DFT results

- Cd₄SSeTe₂ [#6], pressurized to 1.5 GPa: PW91 average electron effective mass 0.06 mₑ
- perovskite RbMnF3 [Pm-3m], +2% biaxial strain in the (001) plane: DFT (PBEsol) volume per atom 15.2 Å^3/atom
- MgTiCo6C2 [P4/mmm], -2% uniaxial strain along [100]: DFT (r2SCAN) elastic strain energy 4.987 meV per atom, uniaxial stress (tension positive) -7.812 GPa
- Fe12Pt3Pd [I4/mmm], +2% uniaxial strain along [001]: EAM (force field) volume per atom 12.1 Å^3/atom